DFT results

Crystal & Symmetry & Case & Theory & Result \\
\hline
Fe6GaIn & P4/mmm & - & WC & net magnetic moment 1.77 μB per atom \\
rhombohedral Sn3PtS7Te & R3m & +2% axial strain in the [0001] direction & hybrid DFT (HSE06) & lattice constant a 7.531 Å; lattice constant c 17.93 Å; density 5.109 g/cm³; mean distance to the nearest neighbour 2.495 Å; shortest distance from Sn to its first shell of neighbours 2.569 Å; longest distance from Sn to its first shell of neighbours 2.855 Å \\
triclinic C20H10I8O4 & P-1 & - & r2SCAN+D3(BJ) & hole mass (harmonic mean over directions) 1.596 m_e \\
monoclinic HfTaTeSSe2 & Pm & +2.4% biaxial strain parallel to (001), zero out-of-plane strain & r2SCAN+rVV10 & mean distance to the nearest neighbour 2.622 Å; shortest distance from Ta to its first shell of neighbours 2.512 Å; longest distance from Ta to its first shell of neighbours 2.810 Å \\